{"formula": "β-Si3N4(0001) with 6.0 F and 6.0 NH per nm²", "case": "recoil ejection of N from the surface, kick along the outward normal to the N atom, which has 3 N-Si bonds to the surface and lies 1.13 Å below the highest atom, 1.50 nm² cell at 0 K", "xc": "r²SCAN molecular dynamics", "remark": "not checked against measurements", "estimated outward translational energy of the desorbed N atom after a recoil of 14.05 eV [eV]": 0.22, "estimated outward translational energy of the desorbed N atom after a recoil of 16.61 eV [eV]": 3.49}
{"formula": "clean AlN(10-10)", "case": "recoil ejection of N from the surface, kick 50° from the outward normal at a random open azimuth to the N atom, which has 3 N-Al bonds to the surface and is outermost, 0.93 nm² cell at 0 K", "xc": "r²SCAN molecular dynamics", "remark": "not checked against measurements", "estimated outward translational energy of the desorbed N atom after a recoil of 10.58 eV [eV]": 0.16, "estimated outward translational energy of the desorbed N atom after a recoil of 10.98 eV [eV]": 0.48, "estimated outward translational energy of the desorbed N atom after a recoil of 12.01 eV [eV]": 1.24, "estimated outward translational energy of the desorbed N atom after a recoil of 20.02 eV [eV]": 5.71}